Calculated properties

Within r2SCAN + Landauer transport, the Σ5 (310)[001] symmetric tilt GB in CsCl-type RuAl with W on Ru sites (3.55 solute atoms per nm²) (remark: this method missed its lab check on pure metals' clean boundaries; may not be converged) is found to have a change in specific resistance relative to the clean grain boundary of 1.08 fΩ m², a Sharvin-corrected specific resistance of 3.48 fΩ m², an average probability of electron reflection of 81.9 % and an area-normalized Landauer conductance of 0.2356 ×10¹⁵ S/m².
silicon at a Σ7 (321)[-111] symmetrical tilt grain boundary in body-centered cubic molybdenum (substituting for Mo, 1.08 solute atoms per nm²) was studied in r2SCAN + Landauer transport (remark: this method missed its lab check on pure metals' clean boundaries; may not be converged), where its change in specific resistance relative to the clean grain boundary equals 0.082 fΩ m², its Sharvin-corrected specific resistance equals 0.848 fΩ m², its average probability of electron reflection equals 50.3 % and its area-normalized Landauer conductance equals 0.5928 ×10¹⁵ S/m².
the CsCl-type NiAl Σ75 (3 -4 0)/(2 -11 10) asymmetric grain boundary (52.2°) decorated with O interstitials (site ranked 17 of 141 from the most stable by a learned potential, 0.81 solute atoms per nm²) was studied in LAK + Landauer transport (remark: the same calculation in r2SCAN missed its lab check on pure metals' clean boundaries; may depend on the cell's size; may not be converged), where its change in specific resistance relative to the clean grain boundary equals 0.044 fΩ m², its Sharvin-corrected specific resistance equals 0.821 fΩ m², its average electron reflection coefficient, incident from the (3 -4 0) grain equals 45.5 %, its average electron reflection coefficient, incident from the (2 -11 10) grain equals 46.1 % and its area-normalized Landauer conductance equals 0.5578 ×10¹⁵ S/m².
Ag at the Σ5 (210)[001] symmetric tilt grain boundary of Rh (fcc) (substituting for Rh, 1.24 solute atoms per nm²) was studied in PBEsol + Landauer transport (remark: the same calculation in r2SCAN missed its lab check on pure metals' clean boundaries; may not be converged), where its change in specific resistance relative to the clean grain boundary equals 0.040 fΩ m², its Sharvin-corrected specific resistance equals 0.357 fΩ m², its average probability of electron reflection equals 45.5 % and its area-normalized Landauer conductance equals 1.275 ×10¹⁵ S/m².
Within PBEsol + Landauer transport, Cl in fcc Ir (at the Σ3 (112)[1-10] STGB) (substituting for Ir, 2.76 solute atoms per nm²) (remark: the same calculation in r2SCAN missed its lab check on pure metals' clean boundaries; may not be converged) is found to have a change in specific resistance relative to the clean grain boundary of 0.116 fΩ m², a Sharvin-corrected specific resistance of 0.679 fΩ m², an average probability of electron reflection of 57.7 % and an area-normalized Landauer conductance of 0.8493 ×10¹⁵ S/m².
Within PBEsol + Landauer transport, substitutional Co on the Si site at the (112)[1-10] symmetric tilt grain boundary of C11b MoSi2 (1.22 solute atoms per nm²) (remark: the same calculation in r2SCAN missed its lab check on pure metals' clean boundaries; what a magnetic solute adds depends strongly on the functional; the functionals differ on the solute's moment; may not be converged; sensitive to the cell, as the crystal has few channels) is found to have a change in specific resistance relative to the clean grain boundary of 21.3 fΩ m², a Sharvin-corrected specific resistance of 35.0 fΩ m², an average probability of electron reflection of 83.5 % and an area-normalized Landauer conductance of 0.02383 ×10¹⁵ S/m².
Within LAK + Landauer transport, phosphorus on the Sc sublattice at the Σ5 (310)[001] symmetric tilt grain boundary in L1₂-ordered Al3Sc (1.89 solute atoms per nm²) (remark: the same calculation in r2SCAN missed its lab check on pure metals' clean boundaries; may not be converged) is found to have a change in specific resistance relative to the clean grain boundary of 0.46 fΩ m², a Sharvin-corrected specific resistance of 2.27 fΩ m², an average probability of electron reflection of 56.7 % and an area-normalized Landauer conductance of 0.2500 ×10¹⁵ S/m².
Within LAK + Landauer transport, Al substituting for Cu at the asymmetric 37° grain boundary (-4 -3 5)/(-1 0 1) in θ-CuAl2 (lowest arrangement found, 3.47 antisite atoms per nm²) (remark: the same calculation in r2SCAN missed its lab check on pure metals' clean boundaries; includes any change in the boundary's own structure) is found to have a change in specific resistance relative to the clean grain boundary of -0.069 fΩ m².
O at the asymmetric 22° grain boundary (10 -9 -1 7)/(5 -11 6 7) in hcp Ru (lowest arrangement found, 3.37 solute atoms per nm²) was studied in LAK + Landauer transport (remark: the same calculation in r2SCAN missed its lab check on pure metals' clean boundaries; a lower structure may exist), where its change in specific resistance relative to the clean grain boundary equals 0.144 fΩ m², its Sharvin-corrected specific resistance equals 0.808 fΩ m², its average electron reflection coefficient, incident from the (10 -9 -1 7) grain equals 55.8 %, its average electron reflection coefficient, incident from the (5 -11 6 7) grain equals 56.8 % and its area-normalized Landauer conductance equals 0.6964 ×10¹⁵ S/m².
substitutional C (on Si) at the (113) twin interface in Strukturbericht C54 TiSi2 (1.4 solute atoms per nm², with a the shortest axis and c the longest) was studied in PBEsol + Landauer transport (remark: the same calculation in r2SCAN missed its lab check on pure metals' clean boundaries; may not be converged), where its change in specific resistance relative to the clean grain boundary equals -0.030 fΩ m², its Sharvin-corrected specific resistance equals 1.63 fΩ m², its average probability of electron reflection equals 49.5 % and its area-normalized Landauer conductance equals 0.3035 ×10¹⁵ S/m².
the interstitially O-doped (2 -3 5)/(-1 0 -1) asymmetric GB (104°) in the MnP-type phase of NiSi (site ranked 111 of 156 from the most stable by a learned potential, 0.79 solute atoms per nm²) was studied in PBEsol + Landauer transport (remark: the same calculation in r2SCAN missed its lab check on pure metals' clean boundaries; may depend on the cell's size; may not be converged), where its change in specific resistance relative to the clean grain boundary equals 0.2 fΩ m², its Sharvin-corrected specific resistance equals 2.05 fΩ m², its average electron reflection coefficient, incident from the (2 -3 5) grain equals 53.6 %, its average electron reflection coefficient, incident from the (-1 0 -1) grain equals 57.2 % and its area-normalized Landauer conductance equals 0.2707 ×10¹⁵ S/m².
Within PBEsol + Landauer transport, Si at the Σ5 (310)[001] symmetric tilt grain boundary of Cu (fcc) (substituting for Cu, 4.95 solute atoms per nm²) (remark: the same calculation in r2SCAN missed its lab check on pure metals' clean boundaries; may not be converged) is found to have a change in specific resistance relative to the clean grain boundary of 0.253 fΩ m², a Sharvin-corrected specific resistance of 0.404 fΩ m², an average probability of electron reflection of 31.7 % and an area-normalized Landauer conductance of 0.7833 ×10¹⁵ S/m².
Within PBEsol + Landauer transport, the bcc-W asymmetric 52.2° Σ75 (3 -4 0)/(2 -11 10) grain boundary with Cl impurities (lowest arrangement found, 2.66 solute atoms per nm²) (remark: the same calculation in r2SCAN missed its lab check on pure metals' clean boundaries; the solute changed the boundary's structure; may not be converged) is found to have a change in specific resistance relative to the clean grain boundary of 0.074 fΩ m², a Sharvin-corrected specific resistance of 1.55 fΩ m², an average electron reflection coefficient, incident from the (3 -4 0) grain of 57.8 %, an average electron reflection coefficient, incident from the (2 -11 10) grain of 58.4 % and an area-normalized Landauer conductance of 0.3744 ×10¹⁵ S/m².
substitutional Al on the Ir site at the 52.2° Σ75 (3 -4 0)/(2 -11 10) asymmetric grain boundary in CsCl-type IrAl (lowest arrangement found, 5.95 antisite atoms per nm²) was studied in PBEsol + spin-orbit coupling + Landauer transport (remark: the same calculation in r2SCAN missed its lab check on pure metals' clean boundaries; includes any change in the boundary's own structure; a lower structure may exist; may not be converged), where its change in specific resistance relative to the clean grain boundary equals 3.64 fΩ m².